mBJ run on ordered Mg0.4Cd0.6Se0.4Te0.6 (#8), neutral lithium interstitial defect, 30-atom cell finished: calculated max. energy gap near EF = 1.990 eV, calculated occupied-unoccupied gap = 0.000 eV
DD-RSH-CAM run on K2Li3Br5 (C2/m) finished: calculated max. energy gap near EF = 7.641 eV, calculated occupied-unoccupied gap = 7.641 eV
LDA run on ordered Mg0.5Cd0.5S (#26) finished: calculated max. energy gap near EF = 1.956 eV, calculated occupied-unoccupied gap = 1.956 eV
HISS run on CaTa2O6 (calcium metatantalate) (#12) finished: calculated max. energy gap near EF = 6.721 eV, calculated occupied-unoccupied gap = 6.721 eV [experiment: CaTa2O6 (phase not stated): band gap = 4.0 eV]
r2SCAN run on Ca2Cr2O5 (Cm) (remark: not the ground state) finished: calculated max. energy gap near EF = 0.305 eV, calculated occupied-unoccupied gap = 0.305 eV
revPBE0 run on ordered HfSnS2.5Se1.5 (#6), tellurium-for-sulfur substitution (site 3 of 5), 20% Te finished: calculated max. energy gap near EF = 0.924 eV, calculated occupied-unoccupied gap = 0.924 eV
DSH run on NiBiF5 (C2/c) (remark: not the ground state) finished: calculated max. energy gap near EF = 7.385 eV, calculated occupied-unoccupied gap = 7.385 eV, maximum local spin moment = 1.869 μB
MS0 run on ordered Mg0.625Zn0.375O (#10), neutral magnesium monovacancy (site 2 of 3), 32-atom cell finished: calculated max. energy gap near EF = 3.253 eV, calculated occupied-unoccupied gap = 0.000 eV
HSE06 run on ordered ZnS0.75Te0.25 (#38), selenium-for-tellurium substitution, 1 in 4 finished: calculated max. energy gap near EF = 1.994 eV, calculated occupied-unoccupied gap = 1.994 eV
r2SCAN run on Hg2OCl (#2), indium-for-mercury substitution (2-fold site), 1 in 16 finished: calculated max. energy gap near EF = 1.820 eV, calculated occupied-unoccupied gap = 0.000 eV
HSE06 run on wurtz-stannite copper zinc silicon sulfide, tantalum-for-copper substitution, 12.5% Ta finished: calculated max. energy gap near EF = 1.330 eV, calculated occupied-unoccupied gap = 0.270 eV, total spin moment per cell = 2 μB, maximum local spin moment = 0.830 μB [experiment: undoped Cu2ZnSiS4 (orthorhombic, wurtzite-derived, Pmn21): band gap = 3.25 eV]
HSE06 run on ordered AlP0.4Sb0.6 (#44), neutral antimony monovacancy (site 1 of 2), 30-atom cell finished: calculated max. energy gap near EF = 0.380 eV, calculated occupied-unoccupied gap = 0.380 eV, total spin moment per cell = 1 μB, maximum local spin moment = 0.212 μB
r2SCAN run on CsCd4P3 (#123), neutral hydrogen interstitial defect, 32-atom cell finished: calculated max. energy gap near EF = 0.837 eV, calculated occupied-unoccupied gap = 0.000 eV
MVS run on BaLa2ZnS5 (I4/mcm), Sr substituting for La, 1 in 8 finished: calculated max. energy gap near EF = 2.246 eV, calculated occupied-unoccupied gap = 0.000 eV
r2SCAN+D3(BJ)-ATM run on MgVO3 (#63), tantalum-for-vanadium substitution, 1 in 6 finished: calculated max. energy gap near EF = 2.156 eV, calculated occupied-unoccupied gap = 0.252 eV
LDA run on chalcopyrite cadmium silicon arsenide (#122), manganese-for-cadmium substitution, 1 in 8 finished: calculated max. energy gap near EF = 0.443 eV, calculated occupied-unoccupied gap = 0.443 eV [experiment: undoped CdSiAs2 (I-42d): band gap = 1.6 eV]